Within perturbation theory (r2SCAN), Ni3Ta2S8 (space group Pbam, orthorhombic) is found to have an electronic permittivity, as AMSET was given it of 12.5.